Calculations on Ba5Pt2O9 [P321] with r²SCAN with HSE06 band edges yield a p-type pinning energy E_pin(p) − E_VBM of 0.96 eV and a depth of the n-type pinning level below EC of 1.83 eV.

Calculations on the (10-10) surface of ZrPtGa [P-62c] (ending in Zr over Zr and 2 Pt) with r²SCAN yield an outward displacement of the outermost Zr atoms relative to the slab centre of -0.29 Å.

With r²SCAN+rVV10, we obtain for a (101)-oriented MgBeTe2 surface [#122] (top layer half a layer of Te, then Be) a surface energy γ of 0.78 J/m^2.

With r²SCAN+rVV10 with HSE06 band edges, we obtain for a missing Ta atom (V_Ta) in Tl3Cu3Ta2S8 [#5] (remark: further charges may be stable) a number of unpaired spins in charge state +1 of 0.00, a number of unpaired spins in charge state 0 of 1, a number of unpaired spins in charge state -1 of 0.00, a number of unpaired spins in charge state -3 of 0.00 and a number of unpaired spins in charge state -5 of 0.00.